Calculated properties

We ran optB88-vdW on AuCu9In2 (space group Cmmm) (at 6 GPa) and found that its density of states within about 0.4 eV of the Fermi level is 0.290 states/eV per atom.